K2NaFeBr6 [Fm-3m]
functional: mBEEF
remark: not the ground state
maximum local spin moment: 3.951 μ_B